Ru3Zn on amorphous ZrO2
functional: r2SCAN with HSE06 band edges
remark: a learned potential made the glass; doubtful
barrier height ΦBp: 3.74 eV

amorphous ZrO2/Zn3Cd interface
functional: r2SCAN with HSE06 band edges
remark: a learned potential made the glass; doubtful
barrier height ΦBp: 4.05 eV

amorphous ZrO2/largely disordered Sr3Cr interface, with 2 interfacial O atoms per nm²
functional: r2SCAN with HSE06 band edges
remark: a learned potential made the glass; doubtful
barrier height ΦBp: 4.418 eV

amorphous Al2O3/crystalline TaTiN2 interface, with 4.5 interfacial O atoms per nm²
functional: r2SCAN with HSE06 band edges
remark: a learned potential made the glass; doubtful
barrier height ΦBp: 3.24 eV